DFT results

When C on Al's site next to Zn on Al's site in alpha-Al2O3 in R-3c (charge +3, spin 3/2, about C3 symmetry, nucleus: O with 4 Al at 1.87 to 2.00 Å, 2.28 Å from the atom with the most spin, mean of 3 alike) is calculated with r2SCAN on HSE06 geometries (remark: a state with opposed spins is lower; the ground state is unsure; in a test radical the isotropic part was over 25% off the all-electron value), the ¹⁷O A_iso is -12.0 MHz and the axial component of the ¹⁷O hyperfine tensor, (A∥ − A_iso)/2 is -9.68 MHz.

When Zn replacing Ga neighboring In replacing Ga (Zn_Ga–In_Ga) in monoclinic Ga2O3 (charge 0, spin 1/2, on the Ga site with 4 O at a mean 1.84 Å and the Ga site with 6 O at a mean 2.00 Å, about Cs symmetry, nucleus: O with 1 Zn at 2.02 Å and 2 Ga at 2.05 Å, with the most spin) is calculated with PBEsol on HSE06 geometries, the ¹⁷O A_iso is -22.8 MHz, the axial component of the ¹⁷O hyperfine tensor, (A∥ − A_iso)/2 is -79.5 MHz, the ¹⁷O nuclear quadrupole coupling e²Qq/h is -6.44 MHz and the atomic spin population (Voronoi partitioning) is 0.550 electrons.

When a missing Si atom neighboring S replacing O (v_Si–S_O) in low quartz (SiO2) (charge -1, spin 1/2, about C1 symmetry, nucleus: O with 1 Si at 1.58 Å, 2.22 Å from the atom with the most spin) is calculated with r2SCAN on HSE06 geometries (remark: this charge is never the stable one; in a test radical the isotropic part was over 25% off the all-electron value), the ¹⁷O A_iso is -147 MHz and the axial component of the ¹⁷O hyperfine tensor, (A∥ − A_iso)/2 is -45.2 MHz.

We ran PBEsol on HSE06 geometries on Ba on Hf's site next to interstitial Cu in monoclinic HfO2 in P21/c (charge 0, spin 1/2, about C1 symmetry, nucleus: O with 1 Cu at 1.93 Å and 3 Hf at 2.11 to 2.22 Å, 1.93 Å from the atom with the most spin) and found that its ¹⁷O A_iso is -34.3 MHz, its axial component of the ¹⁷O hyperfine tensor, (A∥ − A_iso)/2 is -19.2 MHz, its ¹⁷O nuclear quadrupole coupling e²Qq/h is -3.56 MHz and its atomic spin population (Voronoi partitioning) is 0.115 electrons.

When Ni replacing Zr (Ni_Zr) in monoclinic ZrO2 in P21/c (charge -2, spin 1, about C1 symmetry, nucleus: O with 2 Zr at 1.97 to 2.09 Å and 1 Ni at 1.98 Å, 1.98 Å from the atom with the most spin) is calculated with PBEsol on HSE06 geometries, the ¹⁷O A_iso is -24.9 MHz, the axial component of the ¹⁷O hyperfine tensor, (A∥ − A_iso)/2 is -6.63 MHz, the ¹⁷O nuclear quadrupole coupling e²Qq/h is -1.53 MHz and the atomic spin population (Voronoi partitioning) is 0.075 electrons.

We ran HSE06 on Tc replacing Ti (Tc_Ti) in tetragonal TiSrO3 in I4/mcm (charge +1, spin 1, about C1 symmetry, nucleus: O with 2 Ti at 1.87 to 2.04 Å and 2 Sr at 2.73 Å, 4.37 Å from the atom with the most spin, mean of 2 alike) (remark: some of the distortion may be the host's own) and found that its ¹⁷O A_iso is -0.53 MHz, its axial component of the ¹⁷O hyperfine tensor, (A∥ − A_iso)/2 is -0.57 MHz, its ¹⁷O nuclear quadrupole coupling e²Qq/h is -0.97 MHz, its asymmetry parameter η is 0.20, its atomic spin population (Voronoi partitioning) is 0.006 electrons and its PAW-sphere p spin population of the atom is 0.004 electrons.

We ran r2SCAN on HSE06 geometries on a missing Y atom neighboring a missing O atom (v_Y–v_O) in bixbyite Y2O3 (charge 0, spin 1/2, on the Y site with 6 O at a mean 2.28 Å, about C1 symmetry, nucleus: O with 3 Y at 2.12 to 2.22 Å, 3.28 Å from the atom with the most spin) (remark: this charge is never the stable one; in a test radical the isotropic part was over 25% off the all-electron value) and found that its ¹⁷O A_iso is -5.71 MHz and its axial component of the ¹⁷O hyperfine tensor, (A∥ − A_iso)/2 is -6.44 MHz.

When Sc replacing Hf (Sc_Hf) in ZrHfO4 in Pc (polar orthorhombic phase, Hf and Zr in alternate (001) planes, charge +1, spin 1, about C1 symmetry, nucleus: O with 2 Hf at 2.02 to 2.23 Å and 1 Zr at 2.17 Å, 2.56 Å from the atom with the most spin) is calculated with r2SCAN on HSE06 geometries (remark: a lower, rearranged state exists; in a test radical the isotropic part was over 25% off the all-electron value), the ¹⁷O A_iso is -10.3 MHz and the axial component of the ¹⁷O hyperfine tensor, (A∥ − A_iso)/2 is -9.67 MHz.

When O on As's site next to Se on As's site in zinc-blende GaAs in F-43m (charge +1, spin 1/2, about Cs symmetry, nucleus: O with 3 Ga at 2.01 to 2.02 Å, part of the defect, 2.98 Å from the atom with the most spin) is calculated with PBEsol on HSE06 geometries (remark: this charge is never the stable one), the ¹⁷O A_iso is -109 MHz, the axial component of the ¹⁷O hyperfine tensor, (A∥ − A_iso)/2 is -6.64 MHz, the ¹⁷O nuclear quadrupole coupling e²Qq/h is 6.24 MHz and the atomic spin population (Voronoi partitioning) is 0.083 electrons.

We ran DD-PBE0 on HSE06 geometries on Si replacing La neighboring N replacing O (Si_La–N_O) in A-La2O3 (charge +1, spin 1/2, on the O site with 6 La at a mean 2.73 Å, about Cs symmetry, nucleus: O with 4 La at 2.33 to 2.41 Å, 3.0 Å from the atom with the most spin, mean of 2 alike) (remark: this charge is never the stable one) and found that its ¹⁷O A_iso is -0.15 MHz, its axial component of the ¹⁷O hyperfine tensor, (A∥ − A_iso)/2 is -0.89 MHz, its ¹⁷O nuclear quadrupole coupling e²Qq/h is 0.29 MHz and its atomic spin population (Voronoi partitioning) is 0.004 electrons.

We ran PBEsol on HSE06 geometries on La on Zr's site next to N on O's site in ZrSiO4 in I41/amd (charge +1, spin 1/2, about C1 symmetry, nucleus: O with 1 N at 1.37 Å, 1 Si at 1.75 Å and 1 Zr at 2.28 Å, 1.37 Å from the atom with the most spin) (remark: a lower, rearranged state exists) and found that its ¹⁷O A_iso is -9.27 MHz, its axial component of the ¹⁷O hyperfine tensor, (A∥ − A_iso)/2 is -26.5 MHz, its ¹⁷O nuclear quadrupole coupling e²Qq/h is -11.3 MHz and its atomic spin population (Voronoi partitioning) is 0.156 electrons.

We ran PBEsol on HSE06 geometries on Ag on Ti's site in rutile TiO2 in P42/mnm (charge -2, spin 1/2, about C2h symmetry, nucleus: O with 2 Ti at 1.81 to 1.85 Å and 1 Ag at 2.30 Å, 2.3 Å from the atom with the most spin, mean of 2 alike) and found that its ¹⁷O A_iso is -3.61 MHz, its axial component of the ¹⁷O hyperfine tensor, (A∥ − A_iso)/2 is -5.47 MHz and its atomic spin population (Voronoi partitioning) is 0.032 electrons.

We ran DD-PBE0 on HSE06 geometries on a missing O atom neighboring Hf replacing Ge (v_O–Hf_Ge) in alpha-quartz GeO2 (charge +1, spin 1/2, about C1 symmetry, nucleus: O with 2 Ge at 1.74 to 1.77 Å, 1.77 Å from the atom with the most spin) (remark: this charge is never the stable one) and found that its ¹⁷O A_iso is -84.8 MHz, its axial component of the ¹⁷O hyperfine tensor, (A∥ − A_iso)/2 is -11.9 MHz, its ¹⁷O nuclear quadrupole coupling e²Qq/h is -7.83 MHz and its atomic spin population (Voronoi partitioning) is 0.073 electrons.

We ran PBEsol on HSE06 geometries on technetium on the zinc site in wurtzite ZnO in P6_3mc (charge +1, spin 2, about Cs symmetry, nucleus: O with 3 Zn at 1.99 to 2.01 Å and 1 Tc at 2.10 Å, 2.1 Å from the atom with the most spin) and found that its ¹⁷O A_iso is -0.30 MHz, its axial component of the ¹⁷O hyperfine tensor, (A∥ − A_iso)/2 is 1.42 MHz, its ¹⁷O nuclear quadrupole coupling e²Qq/h is -0.39 MHz and its atomic spin population (Voronoi partitioning) is 0.059 electrons.